Calculated properties

formula & case & functional & remark & isotropic O-17 hyperfine coupling of the atom with the most spin (charge state +1) [MHz] \\
\hline
near-interfacial V_O defect containing 2 added Cl atoms, a-SiO2 on a-InGaZnO4 & distance from interface 1 into the amorphous InGaZnO4: 1.3 Å & HSE06 & one site in one model; its depth differs with its charge; this method missed its lab check & -43.5 \\